Q: What does TASK give for an O vacancy near the interface of orthorhombic Hf0.5Zr0.5O2(100) on amorphous Al2O3 (5.9 Å into the orthorhombic Hf0.5Zr0.5O2 from interface 1, at a site bonded to 1 Hf + 2 Zr) (remark: one site in one model; a metastable level in HSE06; the same calculation in HSE06 missed its lab check)?
A: The CTL (+1/0) relative to the o-Hf0.5Zr0.5O2 VBM is 3.73 eV, the CTL (0/-1) relative to the o-Hf0.5Zr0.5O2 VBM is 4.65 eV and the CTL (-1/-2) relative to the o-Hf0.5Zr0.5O2 VBM is 4.58 eV.

Task: estimate the TASK result for a near-interface V_O–H defect in the o-Hf0.5Zr0.5O2(100)/a-SiO2 stack (3.0 Å from interface 1, on the orthorhombic Hf0.5Zr0.5O2 side) (remark: one site in one model; a metastable level in HSE06; the passivant doesn't stay bonded at the defect; a nearby site is lower; a lower state of another sort isn't counted; its depth differs with its charge; the same calculation in HSE06 missed its lab check).
Answer: CTL (+3/+2) relative to the o-Hf0.5Zr0.5O2 VBM 4.22 eV